Q: What does DFT (PBEsol) give for NbNiSn [P63/mmc]?
A: The theoretical VBM–CBM gap is 0.0 eV.

Task: estimate the DFT (PBEsol) result for MgZnTl2F6 [Fm-3m].
Answer: theoretical VBM–CBM gap 3.9 eV